Within SevenNet-l3i5 (machine-learned potential), F_O (site 2 of 6) in trigonal MgZn5O6 (P3m1, No. 156) (1 in 18) is found to have a ΔE_sub of -0.21 eV.

Within PBE+D3(BJ), an atomically thin sheet of rhombohedral antimony trisulfide (Sb2S3) (R-3m, No. 166) (3 layers) is found to have a cleavage energy of 0.36 J m-2.

The (001) surface of rock-salt YBi (Fm-3m) (15.8 Å film) was studied in GGA-PBE, where its specific surface energy equals 0.47 J m-2.

An atomically thin sheet of rhombohedral ZnSiCS (R3m, No. 160) (2 layers) was studied in PBE+D3(BJ), where its cleavage energy equals 0.52 J m-2.

Pd2In2Bi (P3m1) was studied in GGA-PBE, where its DOS within ~0.4 eV of E_F equals 0.427 states/eV per atom.

Within PET-MAD-S 1.6 (machine-learned potential), Ag_Cd (next to 1 S and 3 Se) in trigonal Cd2Zn4S5Se (P3m1, No. 156) (1 in 6) is found to have a ΔE_sub of 1.53 eV.

Within PBE+D3(BJ), tetragonal SnCuO2 (P4mm, No. 99) is found to have a DOS within ~0.2 eV of E_F of 0.461 states/eV per atom and an average Fermi velocity of 3.225 10⁵ m/s.

Within r²SCAN, B2 cesium bromide is found to have a static relative permittivity of 7.2. As measured, it has a static permittivity of 6.51 (CsCl type).

Within GGA-PBE, tetragonal Ti2HfCN2(110) (I4/mmm, No. 139) (6.6 Å film) is found to have a DOS within ~0.2 eV of E_F of 0.291 states/eV per atom.

Within r²SCAN, P_C (site 5 of 6) in trigonal NbSiC2 (P3m1, No. 156) (1 in 18) is found to have a DOS within ~0.4 eV of E_F of 0.165 states/eV per atom.

monoclinic ordered In0.25Ga0.75Te0.5Se0.25S0.25 (Cm, No. 8) was studied in r2SCAN+D4 (remark: doubtful: it includes the strain energy of another functional's geometry), where its heat of formation equals -0.49 eV atom⁻¹.

Vac_Bi[0] in a sheet of ordered BiSbSe0.5Te2.5 (20-atom cell, from the pure elements) was studied in DFT-LDA (remark: doubtful: it includes the strain energy of another functional's geometry), where its defect formation enthalpy ΔH_f equals 2.14 eV.

ferroelectric lithium niobate(11-20) (R3c, No. 161) (7.7 Å film) was studied in HSE06@PBE, where its EA equals 3.52 eV. When LiNbO3 (R3c) is measured, the electron affinity is 1.5 eV.

hexagonal Sc2V(11-20) (P-6m2, No. 187) (11.7 Å film) was studied in GGA-PBE, where its DOS within ~0.2 eV of E_F equals 1.054 states/eV per atom, its spin polarisation of the electronic states near the Fermi level equals -28.11 % and its largest local magnetic moment (spin contribution) equals 2.856 μB.

The (11-20) surface of ZrTaC2 (R-3m) (8.0 Å film) was studied in PET-OMAD-S (machine-learned potential), where its specific surface energy equals 3.55 J m-2.

tetragonal Ta2VC3 (I4/mmm, No. 139) was studied in PET-OMat-S (machine-learned potential), where its isotropic shear modulus μ (Hill approximation) equals 186.3 GPa, its E_Hill equals 464.1 GPa, its elastic constant C11 equals 563.5 GPa, its elastic constant C12 equals 223.3 GPa, its elastic constant C13 equals 152.1 GPa and its elastic constant C33 equals 555.1 GPa.

Within GGA-PBEsol, In_Zn in monoclinic Be3ZnO3Se (Pm, No. 6) (1 in 4) is found to have an a of 5.224 angstrom, a cell parameter along the b axis of 3.133 angstrom, a lattice constant c of 5.502 angstrom, an average bond length at the dopant site (3 nearest neighbors) of 2.229 angstrom and a volume change per atom of 3.489 %.

tetragonal ordered MgSn0.5Si0.5N2(100) (I-4, No. 82) (11.8 Å film) was studied in PET-OMat-S (machine-learned potential), where its specific surface energy equals 2.65 J m-2.

PdNi2 (P-3m1) was studied in EAM (force field), where its K_0 equals 145 GPa.

Within PBEsol+U, monoclinic HfVO4(100) (P2_1, No. 4) (9.6 Å film) is found to have a largest local magnetic moment (spin contribution) of 1.264 μB.

orthorhombic MoPt(001) (Pmma, No. 51) (9.8 Å film) was studied in r2SCAN+rVV10, where its DOS within ~0.2 eV of E_F equals 0.871 states/eV per atom.

The (001) surface of WMo2Si6 (C222) (19.8 Å film) was studied in r²SCAN, where its electron work function equals 4.14 eV.

Within r²SCAN, monoclinic ordered Ga0.2Al0.2In0.6Sb (Cm, No. 8) is found to have a cell volume per atom of 32.7 Å³ per atom.

Within DFT-LDA, Cl_S in 3R-Nb2CS2 (1 in 14) is found to have a DOS within ~0.4 eV of E_F of 0.307 states/eV per atom.

Within r²SCAN, a neutral Sc vacancy (site 2 of 2) in Sc4YN5 (C2/m) (50-atom cell, from the pure elements) is found to have a defect formation enthalpy ΔH_f of 9.95 eV.

monoclinic Pd2Al3 (C2/m, No. 12) (under -1.5% of biaxial strain in the (11-20) plane) was studied in GGA-PBE, where its DOS within ~0.4 eV of E_F equals 0.248 states/eV per atom.

Within GGA-PBE, a neutral Co vacancy in NiCoSi4 (R-3m) (24-atom cell) is found to have a DOS within ~0.4 eV of E_F of 0.269 states/eV per atom.

Within GGA-PBEsol, orthorhombic ordered Hf0.5Ti0.5O2(010) (P2_12_12, No. 18) (5.1 Å film) is found to have a calculated electronic band gap of 3.04 eV. As measured, Hf0.5Ti0.5O2 (orthorhombic, Pbcn) has an optical gap of 3.42 eV (nanostructure, nanocrystalline sputtered film, allowed indirect transition, optical transmission).

monoclinic Cs4SnPb3I12 (Pm, No. 6) was studied in GGA-PBE, where its ΔE_mix vs. Pnma CsPbI3 and Pnma CsSnI3 equals 0.107 meV per atom.

Within GGA-PBEsol, Hg_Cd (site 1 of 2) in trigonal Cd2ZnTe3 (P3m1, No. 156) (1 in 8) is found to have an a of 4.478 angstrom, a lattice constant c of 11.01 angstrom, an average bond length at the dopant site (4 nearest neighbors) of 2.794 angstrom and a volume change per atom of 0.214 %.

trigonal ordered Zn0.5Hg0.5S0.5Se0.5(11-20) (P3m1, No. 156) (6.2 Å film) was studied in PBE+D3(BJ), where its EA equals 4.30 eV.

orthorhombic ScNbSi2 (Pmn2_1, No. 31) was studied in PET-OMat-S (machine-learned potential), where its lowest zone-centre optic mode frequency (negative when imaginary) equals 142.4 cm⁻¹.